{"compound": "orthorhombic Hf1 O2", "space_group": "Pca2_1", "system": "La_Hf-C_O associate, charge 0, spin 1/2, on the O site with 4 Hf at a mean 2.18 Å, about C1 symmetry, nucleus: Hf with 6 O at 2.05 to 2.17 Å and 1 C at 2.57 Å, 2.57 Å from the atom with the most spin", "method": "DD-PBE0 on HSE06 geometries", "remark": "the electron may be partly the host's own", "net spin on the atom (in its Voronoi cell) [electrons]": 0.067}